## the aqueous equilibrium [AsO2(OH)2]⁻ + C4H6O6 ⇌ [As(C4H3O6)(OH)3]⁻ + H2O, ligand, in any protonation state: L-tartrate
LC-ωPBE-D3(BJ)/SMD//B3LYP-D4 with no outer waters results
remark: not checked against measurements, and ωB97M-V/SMD's mean absolute error on binding constants is 8.1 log units
log10 of the equilibrium constant at 25 °C: 4.6

## the aqueous equilibrium [TaO(OH)3(H2O)2] + C2H8O7P2 ⇌ [Ta(C2H6O7P2)(OH)3(H2O)] + 2 H2O, ligand, in any protonation state: 1-hydroxyethane-1,1-diphosphonate
ωB97M-V/SMD//B3LYP-D4 with 12 explicit outer waters results
remark: not checked against measurements, and ωB97M-V/SMD's mean absolute error on binding constants is 1.8 log units
log10 of the equilibrium constant at 25 °C: 11.5
standard Gibbs energy of reaction at 25 °C: -65.5 kJ/mol

## the aqueous equilibrium [Sb(OH)3] + C2H5NO2 ⇌ [Sb(C2H4NO2)(OH)2(H2O)], ligand, in any protonation state: glycinate
ωB97M-V/SMD//B3LYP-D4 with 12 explicit outer waters results
remark: not checked against measurements, and ωB97M-V/SMD's mean absolute error on binding constants is 1.8 log units; a species may have a lower form
log10 of the equilibrium constant at 25 °C: -3.0
standard Gibbs energy of reaction at 25 °C: 17.1 kJ/mol

## reaction of [NbO(OH)3(H2O)2] with NH2OH in water to give [NbO(NH2OH)(OH)3(H2O)] and H2O, ligand, in any protonation state: hydroxylamine
r2SCAN-D4/SMD//B3LYP-D4 with no outer waters results
remark: not checked against measurements, and ωB97M-V/SMD's mean absolute error on binding constants is 8.1 log units
log10 of the equilibrium constant at 25 °C: 4.2

## reaction of [SbF2(OH)(H2O)2] with HF in water to give [SbF3(H2O)2] and H2O
ωB97M-V/SMD//B3LYP-D4 with no outer waters results
remark: not checked against measurements, and ωB97M-V/SMD's mean absolute error on binding constants is 8.1 log units
log10 of the equilibrium constant at 25 °C: 6.1
standard Gibbs energy of reaction at 25 °C: -34.8 kJ/mol

## reaction [Hf(OH)2(H2O)6]²⁺ + HF ⇌ [HfF(OH)(H2O)5]²⁺ + 2 H2O in aqueous solution
LC-ωPBE-D3(BJ)/SMD//B3LYP-D4 with no outer waters results
remark: not checked against measurements, and ωB97M-V/SMD's mean absolute error on binding constants is 8.1 log units
log10 of the equilibrium constant at 25 °C: 13.7

## the aqueous equilibrium [Zr(OH)4(H2O)2] + H2PO2⁻ + H⁺ ⇌ [Zr(H2PO2)(OH)3(H2O)2] + H2O, ligand, in any protonation state: hypophosphite
PBE0-D3(BJ)/SMD//B3LYP-D4 with no outer waters and a literature proton hydration energy results
remark: not checked against measurements, and ωB97M-V/SMD's mean absolute error on binding constants is 8.1 log units
log10 of the equilibrium constant at 25 °C: 14.8

## the aqueous equilibrium [Zr(OH)4(H2O)2] + HNO2 ⇌ [Zr(NO2)(OH)3(H2O)2] + H2O, ligand, in any protonation state: nitrite
ωB97M-V/C-PCM//B3LYP-D4 with no outer waters results
remark: not checked against measurements, and ωB97M-V/SMD's mean absolute error on binding constants is 8.1 log units
log10 of the equilibrium constant at 25 °C: 2.4

## reaction [Ge(OH)5]⁻ + H2O2 ⇌ [Ge(HO2)(OH)4]⁻ + H2O in aqueous solution, ligand, in any protonation state: peroxide
PBE0-D3(BJ)/SMD//B3LYP-D4 with 12 explicit outer waters results
remark: not checked against measurements, and ωB97M-V/SMD's mean absolute error on binding constants is 1.8 log units
log10 of the equilibrium constant at 25 °C: 2.2

## aqueous-phase addition reaction [TiO(OH)4]²⁻ + C2H4O2 → [TiO(C2H3O2)(OH)3(H2O)]²⁻, ligand, in any protonation state: acetate
PBE0-D3(BJ)/SMD//B3LYP-D4 with no outer waters results
remark: not checked against measurements, and ωB97M-V/SMD's mean absolute error on binding constants is 8.1 log units
log10 of the equilibrium constant at 25 °C: 5.1

## [TaCl(OH)4(H2O)](aq) + H⁺(aq) + Cl⁻(aq) = [TaCl2(OH)3(H2O)](aq) + H2O
ωB97M-V/C-PCM//B3LYP-D4 with no outer waters and a literature proton hydration energy results
remark: not checked against measurements, and ωB97M-V/SMD's mean absolute error on binding constants is 8.1 log units
log10 of the equilibrium constant at 25 °C: -1.4

## uptake of dissolved C2H5NO2 by the aqueous [VO2(H2O)4]⁺ cation to form [VO(C2H5NO2)(OH)2(H2O)2]⁺ with loss of one H2O, ligand, in any protonation state: glycinate
ωB97M-V/C-PCM//B3LYP-D4 with no outer waters results
remark: not checked against measurements, and ωB97M-V/SMD's mean absolute error on binding constants is 8.1 log units
log10 of the equilibrium constant at 25 °C: 9.7

## reaction [WO3(OH)]⁻ + H2O2 ⇌ [WO2(O2)(OH)]⁻ + H2O in aqueous solution, ligand, in any protonation state: peroxide
ωB97M-V/SMD//B3LYP-D4 with 12 explicit outer waters results
remark: not checked against measurements, and ωB97M-V/SMD's mean absolute error on binding constants is 1.8 log units
log10 of the equilibrium constant at 25 °C: 3.1
standard Gibbs energy of reaction at 25 °C: -17.5 kJ/mol

## aqueous ligand exchange reaction [SiF4(OH)2]²⁻ + HF → [SiF5(OH)]²⁻ + H2O
r2SCAN-D4/SMD//B3LYP-D4 with 12 explicit outer waters results
remark: not checked against measurements, and ωB97M-V/SMD's mean absolute error on binding constants is 1.8 log units
log10 of the equilibrium constant at 25 °C: 7.8

## reaction of [Hf(OH)4(H2O)2] with C2H2O4 in water to give [Hf(C2O4)(OH)2(H2O)3] and H2O, ligand, in any protonation state: oxalate
ωB97M-V/SMD//B3LYP-D4 with no outer waters results
remark: not checked against measurements, and ωB97M-V/SMD's mean absolute error on binding constants is 8.1 log units
log10 of the equilibrium constant at 25 °C: 15.4
standard Gibbs energy of reaction at 25 °C: -87.7 kJ/mol

## binding of HSO4⁻ to [Hf(OH)4(H2O)2] in water with uptake of one H⁺ to form [Hf(SO4)(OH)2(H2O)3] and H2O, ligand, in any protonation state: sulfate
LC-ωPBE-D3(BJ)/SMD//B3LYP-D4 with no outer waters and a literature proton hydration energy results
remark: not checked against measurements, and ωB97M-V/SMD's mean absolute error on binding constants is 8.1 log units
log10 of the equilibrium constant at 25 °C: 12.5

## the aqueous equilibrium [WO2F2(OH)(H2O)]⁻ + HF ⇌ [WO2F3(H2O)]⁻ + H2O
LC-ωPBE-D3(BJ)/SMD//B3LYP-D4 with no outer waters results
remark: not checked against measurements, and ωB97M-V/SMD's mean absolute error on binding constants is 8.1 log units
log10 of the equilibrium constant at 25 °C: 6.9

## aqueous equilibrium [Sb(OH)3] + NO3⁻ + H2O + H⁺ ⇌ [Sb(NO3)(OH)2(H2O)2], ligand, in any protonation state: nitrate
DLPNO-CCSD(T)/CBS//B3LYP-D4 plus ωB97M-V/SMD solvation with no outer waters and a literature proton hydration energy results
remark: not checked against measurements, and ωB97M-V/SMD's mean absolute error on binding constants is 8.1 log units
log10 of the equilibrium constant at 25 °C: -6.6

## ligand exchange reaction [TiO(H2O)5]²⁺ + NH3 → [TiO(NH3)(H2O)4]²⁺ + H2O in water
ωB97M-V/C-PCM//B3LYP-D4 with no outer waters results
remark: not checked against measurements, and ωB97M-V/SMD's mean absolute error on binding constants is 8.1 log units
log10 of the equilibrium constant at 25 °C: 6.3

## ligand exchange [Sn(OH)4(H2O)2] + C3H4O4 → [Sn(C3H2O4)(OH)2(H2O)2] + 2 H2O in water, ligand, in any protonation state: malonate
PBE0-D3(BJ)/SMD//B3LYP-D4 with no outer waters results
remark: not checked against measurements, and ωB97M-V/SMD's mean absolute error on binding constants is 8.1 log units
log10 of the equilibrium constant at 25 °C: 6.5

## aqueous ligand exchange reaction [Sn(OH)6]²⁻ + C2H4O2 → [Sn(C2H3O2)(OH)5]²⁻ + H2O, ligand, in any protonation state: acetate
ωB97M-V/SMD//B3LYP-D4 with no outer waters results
remark: not checked against measurements, and ωB97M-V/SMD's mean absolute error on binding constants is 8.1 log units
log10 of the equilibrium constant at 25 °C: 5.5
standard Gibbs energy of reaction at 25 °C: -31.2 kJ/mol

## complexation reaction [Sb(OH)3] + H4SiO4 → [Sb(H3SiO4)(OH)2(H2O)] in water, ligand, in any protonation state: silicate
ωB97M-V/SMD//B3LYP-D4 with no outer waters results
remark: not checked against measurements, and ωB97M-V/SMD's mean absolute error on binding constants is 8.1 log units
log10 of the equilibrium constant at 25 °C: -1.4
standard Gibbs energy of reaction at 25 °C: 7.7 kJ/mol

## ligand exchange reaction [TiO(H2O)5]²⁺ + NH2OH → [Ti(NH2O)(OH)(H2O)4]²⁺ + H2O in water, ligand, in any protonation state: hydroxylamine
ωB97M-V/SMD//B3LYP-D4 with 12 explicit outer waters plus a DLPNO-CCSD(T) correction found without them results
remark: not checked against measurements, and ωB97M-V/SMD's mean absolute error on binding constants is 1.8 log units
log10 of the equilibrium constant at 25 °C: -0.6

## ligand exchange reaction [TiO(H2O)5]²⁺ + H4SiO4 → [Ti(H3SiO4)(OH)(H2O)4]²⁺ + H2O in water, ligand, in any protonation state: silicate
DLPNO-CCSD(T)/CBS//B3LYP-D4 plus ωB97M-V/SMD solvation with no outer waters results
remark: not checked against measurements, and ωB97M-V/SMD's mean absolute error on binding constants is 8.1 log units
log10 of the equilibrium constant at 25 °C: -8.6